Computed values

At the r²SCAN level, a (101) film of Ti2Pd (about 12 Å thick, with Hf for the outermost Ti) shows an E_vac − EF of 3.27 eV.